With r²SCAN + T-matrix and Boltzmann transport, we obtain for Cl at an interstitial site (Cl_i) in C (No. 227) (charge state -1, free-carrier scattering neglected) (remark: this method missed its lab check on dopants that give free carriers) a lattice thermal conductivity at 300 K (1e17 defects/cm³) of 2320 W/(m K), a lattice thermal conductivity at 300 K (1e18 defects/cm³) of 2170 W/(m K), a lattice thermal conductivity at 300 K (1e19 defects/cm³) of 1470 W/(m K), a lattice thermal conductivity at 300 K (1e20 defects/cm³) of 591 W/(m K) and a lattice thermal conductivity at 300 K (1e21 defects/cm³) of 215 W/(m K). Calculations on an Al atom occupying an In lattice site (AlIn) in bixbyite In2O3 (In(S6) site, q = +2, without phonon-carrier scattering) with PBEsol (partly with r²SCAN force constants) + T-matrix and Boltzmann transport (remark: the same calculation in r2SCAN missed its lab check on dopants that give free carriers; the defect's scattering is probably a little low; rough, as it's largely extrapolated to long waves; rough, as an atom is too loosely held to be harmonic) yield a lattice thermal conductivity at 300 K (1e21 defects/cm³) of 4.67 W/(m K). Calculations on a La atom occupying a C lattice site (LaC) in 3C-SiC (No. 216) (charge state +3, off-center La, free-carrier scattering neglected, defect concentration 1×10²⁰ cm⁻³) with r²SCAN + T-matrix and Boltzmann transport (remark: this method missed its lab check on dopants that give free carriers; the defect's scattering is probably a little low; may not be converged in the phonon mesh) yield a lattice thermal conductivity at 300 K (free paths limited by boundaries to 20 nm) of 24.4 W/(m K), a lattice thermal conductivity at 300 K (free paths limited by boundaries to 100 nm) of 44.5 W/(m K) and a lattice thermal conductivity at 300 K (free paths limited by boundaries to 1000 nm) of 62.5 W/(m K). Calculations on a Ti atom occupying a Zn lattice site (TiZn) in Ga1 In1 O4 Zn1 (No. 160) (ordered approximant, net defect charge +2 e, 1×10²⁶ defects/m³, e-ph scattering omitted) with HSE06 (partly with r²SCAN force constants) + T-matrix and Boltzmann transport (remark: the same calculation in r2SCAN missed its lab check on dopants that give free carriers; the defect's scattering is probably a little low; the real, disordered material conducts heat much less well) yield a lattice thermal conductivity at 300 K (perpendicular to c) of 23.9 W/(m K) and a lattice thermal conductivity at 300 K (along c) of 17.0 W/(m K). Calculations on Na at an interstitial site (Na_i) in Al1 N1 (charge state +1, free-carrier scattering neglected, defect concentration 1 × 10²⁰ cm⁻³, directionally averaged) with r²SCAN + T-matrix and Boltzmann transport (remark: this method missed its lab check on dopants that give free carriers; the defect's scattering is probably a little low) yield a lattice thermal conductivity at 300 K (with only the defect's force-constant change, as if it had no mass) of 230 W/(m K). Calculations on a Sb atom occupying a Mg lattice site (SbMg) in Mg1 O1 (1×10²⁰ cm⁻³ of defects in the +1 charge state, neglecting phonon-carrier scattering) with HSE06 (partly with r²SCAN force constants) + T-matrix and Boltzmann transport (remark: the same calculation in r2SCAN missed its lab check on dopants that give free carriers; the defect's scattering is probably a little low) yield a lattice thermal conductivity at 300 K (free paths limited by boundaries to 20 nm) of 15.2 W/(m K), a lattice thermal conductivity at 300 K (free paths limited by boundaries to 100 nm) of 22.1 W/(m K) and a lattice thermal conductivity at 300 K (free paths limited by boundaries to 1000 nm) of 28.8 W/(m K). With r²SCAN + T-matrix and Boltzmann transport, we obtain for a Ca atom occupying a Si lattice site (CaSi) in zinc blende GeSi (ordered model, q = -2, Ca relaxed off-site, without phonon–carrier scattering) (remark: this method missed its lab check on dopants that give free carriers; the real, disordered material conducts heat much less well) a lattice thermal conductivity at 300 K (1e17 defects/cm³) of 126 W/(m K), a lattice thermal conductivity at 300 K (1e18 defects/cm³) of 113 W/(m K), a lattice thermal conductivity at 300 K (1e19 defects/cm³) of 75.3 W/(m K) and a lattice thermal conductivity at 300 K (1e20 defects/cm³) of 32.0 W/(m K). Calculations on a Ga atom occupying an Al lattice site (GaAl) in corundum (Al2O3) (charge state -2, off-center Ga, phonon-carrier scattering neglected, directionally averaged) with PBEsol (partly with r²SCAN force constants) + T-matrix and Boltzmann transport (remark: the same calculation in r2SCAN missed its lab check on dopants that give free carriers; the defect's scattering is probably a little low; may not be converged in the phonon mesh) yield a lattice thermal conductivity at 300 K (1e17 defects/cm³) of 36.4 W/(m K), a lattice thermal conductivity at 300 K (1e18 defects/cm³) of 36.2 W/(m K), a lattice thermal conductivity at 300 K (1e19 defects/cm³) of 34.2 W/(m K), a lattice thermal conductivity at 300 K (1e20 defects/cm³) of 25.0 W/(m K) and a lattice thermal conductivity at 300 K (1e21 defects/cm³) of 11.7 W/(m K). With PBEsol (partly with r²SCAN force constants) + T-matrix and Boltzmann transport, we obtain for a Ga atom occupying an Al lattice site (GaAl) in Al1 Sb1 (uncharged) (remark: the same calculation in r2SCAN missed its lab check) a lattice thermal conductivity at 300 K (1e17 defects/cm³) of 40.8 W/(m K), a lattice thermal conductivity at 300 K (1e18 defects/cm³) of 40.7 W/(m K), a lattice thermal conductivity at 300 K (1e19 defects/cm³) of 39.8 W/(m K), a lattice thermal conductivity at 300 K (1e20 defects/cm³) of 33.7 W/(m K) and a lattice thermal conductivity at 300 K (1e21 defects/cm³) of 18.6 W/(m K). Calculations on Er on Si's site in β-Si3N4 (P63/m) (charge -1, no free-carrier scattering, 1e20 defects/cm³) with HSE06 (partly with r²SCAN force constants) + T-matrix and Boltzmann transport (remark: the same calculation in r2SCAN missed its lab check on dopants that give free carriers; the defect's scattering is probably a little low; this method makes the pure crystal's conductivity far too high) yield a lattice thermal conductivity at 300 K (perpendicular to c) of 38.3 W/(m K) and a lattice thermal conductivity at 300 K (along c) of 71.5 W/(m K). Calculations on an O atom occupying an As lattice site (OAs) in As1 In1 (charge state +1, free-carrier scattering neglected) with r²SCAN + T-matrix and Boltzmann transport (remark: this method missed its lab check on dopants that give free carriers; the defect's scattering is probably a little low; the host's gap nearly or wholly closes in this functional; rough, as an atom is too loosely held to be harmonic) yield a lattice thermal conductivity at 300 K (1e17 defects/cm³) of 23.9 W/(m K), a lattice thermal conductivity at 300 K (1e18 defects/cm³) of 22.2 W/(m K), a lattice thermal conductivity at 300 K (1e19 defects/cm³) of 16.9 W/(m K), a lattice thermal conductivity at 300 K (1e20 defects/cm³) of 8.10 W/(m K) and a lattice thermal conductivity at 300 K (1e21 defects/cm³) of 2.70 W/(m K). Calculations on a Sn atom occupying a Ga lattice site (SnGa) in corundum-type Ga2O3 (1×10²⁰ cm⁻³ of defects in the +1 charge state, neglecting phonon-carrier scattering) with HSE06 (partly with r²SCAN force constants) + T-matrix and Boltzmann transport (remark: the same calculation in r2SCAN missed its lab check on dopants that give free carriers; the defect's scattering is probably a little low) yield a lattice thermal conductivity at 300 K (perpendicular to c) of 13.7 W/(m K) and a lattice thermal conductivity at 300 K (along c) of 15.1 W/(m K).